Calculated properties

The reaction 1/2 F2(g) → F(surface) on bare Ru(10-10) following fluorine adsorption, 4.4 × 10¹⁴ cm⁻² F added (0.92 nm² cell) was studied in rev-vdW-DF2//r²SCAN+rVV10 (remark: r2SCAN+rVV10 missed its lab check; its electronic state is in doubt; r2SCAN+rVV10's magnetism here may be an artefact), where its average reaction energy from zero to this coverage equals -3.36 eV and its avg. reaction energy, initial coverage 2.2 nm⁻², final coverage as stated equals -3.35 eV.